Calculated properties

HSE run on Y0.208Sc1.792O3 (space group Ia-3), random alloy finished: calculated band gap = 5.72 eV
HSE run on GdTi0.25Sc0.75O3 (space group Pnma), random alloy finished: calculated band gap = 2.52 eV
r²SCAN+rVV10 run on BaSrCu3 (space group P3m1) finished: calculated band gap = 0.00 eV
HSE run on LuV0.75Mn0.25O3 (space group Pnma), random alloy finished: calculated band gap = 1.36 eV